Within r²SCAN, an O vacancy (charge +2) in amorphous In-Zn-O with In:Zn = 2:1 (remark: not checked against measurements; a learned potential made the glass; without the cell's charged background, about 0.2 eV higher per unit of positive charge; with the core hole its sign may differ; some sites include a lasting rearrangement of the glass) is found to have an initial-state O 1s binding-energy shift (averaged over the O within 4 Å of the defect, relative to the same atoms without it, mean over 8 sites) of 0.20 eV, an initial-state O 1s binding-energy shift (averaged over the O within 4 Å of the defect, relative to the same atoms without it, lowest of 8 sites) of 0.14 eV and an initial-state O 1s binding-energy shift (averaged over the O within 4 Å of the defect, relative to the same atoms without it, highest of 8 sites) of 0.26 eV. Within r²SCAN, an O atom (bonded to 1 In and 2 Ga; 2.90 Å from the defect) at interstitial H (charge +1; as a hydroxyl; nearest metals Ga at 2.3 Å, Zn at 2.4 Å, Ga at 2.5 Å, Zn at 2.7 Å and Ga at 2.9 Å) in amorphous In-Ga-Zn oxide (In:Ga:Zn = 1:2:1) (remark: not checked against measurements; a learned potential made the glass; without the cell's charged background, about 0.2 eV higher per unit of positive charge; with the core hole its sign may differ) is found to have an initial-state O 1s binding-energy shift (relative to its element's mean in the defect-free film) of -0.01 eV and an initial-state O 1s binding-energy shift (relative to the same atom without the defect) of -0.28 eV. An O atom (bonded to 3 Zn; 2.84 Å from the defect) at an O vacancy holding two H (charge +2; as one H on metal and a hydroxyl; the missing O was bonded to 1 Ga and 3 Zn; nearest metals Ga at 1.8 Å, Zn at 2.1 Å, Zn at 2.3 Å, Zn at 2.8 Å and Zn at 3.3 Å) in amorphous phase of In-Ga-Zn-O with 1:3:6 cation stoichiometry was studied in r²SCAN (remark: not checked against measurements; a learned potential made the glass; the structure isn't a minimum in HSE06; without the cell's charged background, about 0.2 eV higher per unit of positive charge; with the core hole its sign may differ), where its initial-state O 1s binding-energy shift (relative to its element's mean in the defect-free film) equals -0.34 eV and its initial-state O 1s binding-energy shift (relative to the same atom without the defect) equals -0.02 eV. Within r²SCAN, an O atom (bonded to 4 In; 2.29 Å from the defect) at interstitial H (charge +1; as a hydroxyl; nearest metals In at 2.5 Å, In at 2.6 Å, In at 2.6 Å, In at 2.9 Å and In at 3.1 Å) in amorphous phase of In-Ga-Zn-O with 10:1:1 cation stoichiometry (remark: not checked against measurements; a learned potential made the glass; without the cell's charged background, about 0.2 eV higher per unit of positive charge; with the core hole its sign may differ) is found to have an initial-state O 1s binding-energy shift (relative to its element's mean in the defect-free film) of 0.06 eV and an initial-state O 1s binding-energy shift (relative to the same atom without the defect) of 0.10 eV. An O atom (bonded to 3 In; 1.51 Å from the defect) at interstitial H (charge -1; as a hydroxyl; nearest metals Zn at 2.4 Å, In at 2.6 Å, In at 2.7 Å, In at 2.7 Å and In at 2.8 Å) in amorphous phase of In-Ga-Zn-O with 5:1:3 cation stoichiometry was studied in r²SCAN (remark: not checked against measurements; a learned potential made the glass; it may ionize in a larger cell; metals trap two of the electrons, and in HSE06 such forms are almost never as stable as charge +1; without the cell's charged background, about 0.2 eV higher per unit of positive charge; with the core hole its sign may differ), where its initial-state O 1s binding-energy shift (relative to its element's mean in the defect-free film) equals -0.13 eV and its initial-state O 1s binding-energy shift (relative to the same atom without the defect) equals 0.40 eV. An O atom (bonded to 2 In and 2 Zn; 3.00 Å from the defect) at interstitial H (charge -1; as H on metal; nearest metals In at 1.7 Å, Zn at 2.4 Å, Zn at 2.4 Å, Zn at 2.5 Å and In at 2.8 Å) in amorphous phase of In-Ga-Zn-O with 3:1:2 cation stoichiometry was studied in r²SCAN (remark: not checked against measurements; a learned potential made the glass; usually not the lowest form at this charge; without the cell's charged background, about 0.2 eV higher per unit of positive charge; with the core hole its sign may differ), where its initial-state O 1s binding-energy shift (relative to its element's mean in the defect-free film) equals 0.01 eV and its initial-state O 1s binding-energy shift (relative to the same atom without the defect) equals -0.07 eV. An O atom (bonded to 1 In and 2 Ga; to 2 In and 2 Ga without the defect; 2.83 Å from the defect) at an O vacancy (charge 0; the missing O was bonded to 2 In and 1 Ga; nearest metals Ga at 1.5 Å, In at 1.7 Å, In at 2.7 Å, Ga at 3.1 Å and Ga at 3.2 Å) in amorphous In-Ga-O with In:Ga = 1:1 was studied in r²SCAN (remark: not checked against measurements; a learned potential made the glass; with the core hole its sign may differ), where its initial-state O 1s binding-energy shift (relative to its element's mean in the defect-free film) equals 0.64 eV and its initial-state O 1s binding-energy shift (relative to the same atom without the defect) equals 0.10 eV. An O atom (bonded to 2 In, 1 Ga and 1 Zn; 2.55 Å from the defect) at interstitial H (charge -1; as H on metal; nearest metals Zn at 1.7 Å, In at 1.8 Å, Zn at 2.8 Å, In at 2.8 Å and Ga at 2.9 Å) in InGaZnO$_{4}$ (amorphous) was studied in r²SCAN (remark: not checked against measurements; a learned potential made the glass; usually not the lowest form at this charge; without the cell's charged background, about 0.2 eV higher per unit of positive charge; with the core hole its sign may differ), where its initial-state O 1s binding-energy shift (relative to its element's mean in the defect-free film) equals 0.14 eV and its initial-state O 1s binding-energy shift (relative to the same atom without the defect) equals -0.26 eV.